{"formula": "Hf3Zr4TaN8", "sg": "R-3m", "case": "Bi substituting for Zr (site 1 of 2), 1 in 8", "xc": "GGA-PBEsol", "substitutional energy [eV]": 7.2}